Computed values

1. WMoTe₂S₂ (Pmc2₁): HSE theoretical bandgap 0.99 eV